DFT-r2SCAN run on amorphous In-Ga-O with In:Ga = 1:5, Ga atom (bonded to 4 O; 2.62 Å from the defect) at interstitial H (charge +1; as a hydroxyl; nearest metals Ga at 2.4 Å, Ga at 2.5 Å, Ga at 2.6 Å, Ga at 2.8 Å and Ga at 3.1 Å) (remark: such values missed their lab check; a learned potential made the glass; includes a lasting rearrangement of the glass) finished: quadrupole coupling C_Q of ⁷¹Ga = -8.8 MHz, field-gradient asymmetry η = 0.71
HSE06 on r²SCAN geometries run on non-crystalline Ga₂O₃, Ga atom (bonded to 4 O; 3.27 Å from the defect) at an O vacancy (charge +2; the missing O was bonded to 3 Ga; nearest metals Ga at 1.6 Å, Ga at 2.5 Å, Ga at 2.7 Å, Ga at 3.2 Å and Ga at 3.3 Å) (remark: such values missed their lab check; a learned potential made the glass) finished: quadrupole coupling C_Q of ⁷¹Ga = -14.8 MHz
DFT-r2SCAN run on amorphous Ga-Zn-O with Ga:Zn = 2:1, Ga atom (bonded to 5 O; 3.73 Å from the defect) at interstitial H (charge -1; as H on metal; nearest metals Ga at 1.6 Å, Ga at 2.5 Å, Zn at 2.6 Å, Ga at 2.9 Å and Ga at 3.1 Å) (remark: such values missed their lab check; a learned potential made the glass; usually not the lowest form at this charge) finished: quadrupole coupling C_Q of ⁷¹Ga = -15.8 MHz, field-gradient asymmetry η = 0.56
DFT-r2SCAN run on amorphous In-Ga-O with In:Ga = 1:2, Ga atom (bonded to 4 O at 1.82 to 1.88 Å), defect-free, melt-quenched sample 7 (remark: such values missed their lab check; a learned potential made the glass) finished: quadrupole coupling C_Q of ⁷¹Ga = -19.5 MHz, field-gradient asymmetry η = 0.53
LAK on r²SCAN geometries run on amorphous Ga-Zn oxide (Ga:Zn = 5:1), Ga atom (bonded to 4 O; 3.05 Å from the defect) at interstitial H (charge -1; as a hydroxyl; nearest metals Zn at 2.3 Å, Ga at 2.3 Å, Ga at 2.4 Å, Ga at 2.7 Å and Ga at 3.0 Å) (remark: such values missed their lab check; a learned potential made the glass; metals trap two of the electrons; includes a lasting rearrangement of the glass) finished: quadrupole coupling C_Q of ⁷¹Ga = -18.0 MHz